Calculated properties

[PBEsol] RbMgSbCl6 in P312: lowest zone-centre optic mode frequency (negative when imaginary) = 31.19 cm⁻¹, orientationally averaged electronic relative permittivity εr,∞ = 3.045, mean long-wavelength refractive index = 1.745, signed birefringence (nε − nω) = -0.168
[PBEsol] Sc-Hf-Mo compound ScHfMo4 in F-43m, no. 216: lowest zone-centre optic mode frequency (negative when imaginary) = 138.6 cm⁻¹
[r2SCAN] Fe-Pt-Mn compound Fe2Pt3Mn in C2/m, no. 12 (remark: not the ground state): lowest zone-centre optic mode frequency (negative when imaginary) = -144.5 cm⁻¹
[r2SCAN] Rb2SCl6 in Fm-3m, no. 225, constrained to the Rb2SeCl6 lattice: lowest zone-centre optic mode frequency (negative when imaginary) = 47.25 cm⁻¹, orientationally averaged electronic relative permittivity εr,∞ = 3.314, mean long-wavelength refractive index = 1.821, signed birefringence (nε − nω) = 0.000
[PET-OMAD-S (machine-learned potential)] ordered AlP0.8Sb0.2 in R3m, no. 160: lowest zone-centre optic mode frequency (negative when imaginary) = 45.71 cm⁻¹, lattice thermal conductivity (κxx + κyy + κzz)/3 at 300 K = 24.75 W/(m·K), κ_lat ⊥ c at 300 K = 31.71 W/(m·K), average lattice thermal conductivity of the isotopically pure crystal at 300 K = 24.89 W/(m·K)
[PBEsol] Li3UO4 in I4/mmm, +2% uniaxial strain along [100]: lowest zone-centre optic mode frequency (negative when imaginary) = 141.7 cm⁻¹
[PBEsol] In2SnTeO8 in Cmmm, no. 65, under 6 GPa: lowest zone-centre optic mode frequency (negative when imaginary) = 37.07 cm⁻¹
[r²SCAN+D3(BJ)-ATM] zinc metagermanate in Amm2, no. 38: lowest zone-centre optic mode frequency (negative when imaginary) = 35.73 cm⁻¹, orientationally averaged electronic relative permittivity εr,∞ = 3.112, mean long-wavelength refractive index = 1.764